We ran transition-state theory on r²SCAN+rVV10 on the reaction O-H* + HfCl4 → O-HfCl3* + HCl at a full inhibitor layer of 2,2,6,6-tetramethyl-3,5-heptanedione (enol) (bound by Hthd + OH* → C11H19O2* + H2O; 1.4 per nm²) on amorphous SiO<sub>2</sub> film surface with an areal OH density of 4.1/nm² (surface cell area 1.45 nm², p = 10 Pa) (remark: not checked against measurements; a higher saddle may lie on the way; an unconfirmed saddle; one patch of a glass that a learned potential made; the reference layer relaxed to a lower form; the slab has a lower form; with estimated vibrations) and found that its Arrhenius activation energy of the reaction from the adsorbed state (250 °C) is 0.66 eV, its log10 of the prefactor of the reaction from the adsorbed state in s⁻¹ (250 °C) is 13.1, its log10 of the rate constant of the reaction from the adsorbed state in s⁻¹ (250 °C) is 6.7, its log10 of the reverse rate constant in s⁻¹ (250 °C) is 10.6 and its log10 of the reaction probability per collision (250 °C) is -1.7.